When Ag2GeSbS4 (Pmn21) is calculated with r2SCAN, the orbital-resolved DOS at EF for Ag 4d (eV⁻¹ per Ag atom) is 0.012, the orbital-resolved DOS at EF for Ge 4s (eV⁻¹ per Ge atom) is 0.069, the orbital-resolved DOS at EF for Ge 4p (eV⁻¹ per Ge atom) is 0.048, the orbital-resolved DOS at EF for Sb 5s (eV⁻¹ per Sb atom) is 0.009, the orbital-resolved DOS at EF for Sb 5p (eV⁻¹ per Sb atom) is 0.62 and the orbital-resolved DOS at EF for S 3p (eV⁻¹ per S atom) is 0.085.

When orthorhombic PdNaRbSb2 (Cmcm, No. 63) is calculated with r²SCAN+rVV10, the orbital-resolved DOS at EF for Pd 4d (eV⁻¹ per Pd atom) is 0.37, the orbital-resolved DOS at EF for Sb 5s (eV⁻¹ per Sb atom) is 0.016 and the orbital-resolved DOS at EF for Sb 5p (eV⁻¹ per Sb atom) is 0.28.

When tetragonal In3AgBa4 (P4/mmm, No. 123) is calculated with r2SCAN, the orbital-resolved DOS at EF for Ba 5d (eV⁻¹ per Ba atom) is 0.64, the orbital-resolved DOS at EF for Ag 4d (eV⁻¹ per Ag atom) is 0.019, the orbital-resolved DOS at EF for In 5s (eV⁻¹ per In atom) is 0.048 and the orbital-resolved DOS at EF for In 5p (eV⁻¹ per In atom) is 0.68.

We ran r²SCAN+rVV10 on monoclinic CrMn2S6 (C2/m, No. 12) and found that its orbital-resolved DOS at EF for Mn 3d (eV⁻¹ per Mn atom) is 0.048, its orbital-resolved DOS at EF for Cr 3d (eV⁻¹ per Cr atom) is 0.51 and its orbital-resolved DOS at EF for S 3p (eV⁻¹ per S atom) is 0.33.